Q: What does AM05 give for LaY5P6 in C2/m, no. 12?
A: The density of states within about 0.4 eV of the Fermi level is 0.133 states/eV per atom.

Q: What does r2SCAN+rVV10 give for Co substituting for Mo in Mo3Al2C in P4132 (1 in 12)?
A: The density of states within about 0.4 eV of the Fermi level is 0.587 states/eV per atom.